DFT results

Task: estimate the DFT-PBEsol result for wurtzite-derived zinc silicon nitride.
Answer: harmonic average of the effective mass of holes over crystal directions 1.185 m_e

Q: What does DFT (r2SCAN) give for TaVO5 [P2_1/m] (-3% axial strain along [100] at fixed cross-section)?
A: The harmonic average of the effective mass of holes over crystal directions is 2.226 m_e, the strain energy is 12.50 meV/atom and the uniaxial stress (tension positive) is -12.14 GPa.